## trigonal Ta3VW2C3 (P3m1, #156)
r²SCAN+rVV10 results
volume: 13 Å³ per atom

## Pb3Sn2Se5 (R-3m)
r2SCAN results
volume: 29 Å³ per atom

## Fr2AgBiBr2Cl4 (I4/mmm)
PBEsol results
volume: 32 Å³ per atom

## tetragonal Cu8Co (I4/mmm, #139)
HSE06 results
formation energy: 0.0 eV per atom

## orthorhombic InGa2NAs2 (Imm2, #44)
PET-OMAD-S (machine-learned potential) results
elastic Debye temperature: 314.4 K

## orthorhombic CdSn3O4 (Amm2, #38), biaxial ε_∥ = -1%, (001) plane
r²SCAN+D3(BJ) results
density of states within about 0.2 eV of the Fermi level: 0.038 states/eV per atom
energy relative to the unstrained cell: 1.839 meV/atom
mean in-plane stress, positive in tension: -1.795 GPa

## monoclinic Sr2N2H (C2/c, #15)
HSE06 results
volume: 18 Å³ per atom

## monoclinic Ge2PtSe2S4 (Cm, #8)
r²SCAN-L results
remark: doubtful: it includes the strain energy of another functional's geometry
energy of mixing from Ge2PtS6 and Ge2PtSe6 in the C2/m structure: 11.76 meV/atom

## orthorhombic Ti4N3 (Cmmm, #65)
WC results
calculated band gap: 0.0 eV

## rhombohedral BePb3S2Te2 (R3m, #160)
HSEsol results
electron effective mass: 0.65 electron masses

## Ba2HoSbO6 (Fm-3m)
PBE0-1/3 results
remark: not the ground state; doubtful: the run may have ended in a false, metastable or unconverged electronic or spin state
largest spin moment on one atom: 3.941 μB

## Pt4Pd3Au5 (Cm)
r²SCAN-L results
formation energy: 0.0 eV per atom